## KMg2AlS4 (I-42m)
r2SCAN results
ΔE_f: -1.5 eV/atom

## Rb4GeSe4 (No. 137)
PBE results
ΔE_f: -1.0 eV/atom

## NaAg4Mn2Cl12 (No. 10)
r²SCAN+U+rVV10 results
ΔE_f: -1.0 eV/atom

## CrNi4Cu2Sb (No. 139)
PBE results
ΔE_f: 0.0 eV/atom

## SrTcRhSi2 (P4/nmm), no spin
r2SCAN results
ΔE_f: -0.7 eV/atom

## KMnCl4 (No. 41)
r²SCAN+U results
ΔE_f: -1.6 eV/atom

## AcMnO3 (No. 74)
r²SCAN+U results
ΔE_f: -3.0 eV/atom

## Na2MgCl4 (No. 55)
r2SCAN results
ΔE_f: -2.1 eV/atom

## double perovskite Cs2NaScF6
r²SCAN+rVV10 results
ΔE_f: -3.6 eV/atom

## LaRu2As2 (No. 139)
PBE results
ΔE_f: -0.8 eV/atom

## LiCaNi4 (No. 216)
r2SCAN results
ΔE_f: -0.1 eV/atom

## Y6NiAl2 (No. 71)
r2SCAN results
ΔE_f: -0.3 eV/atom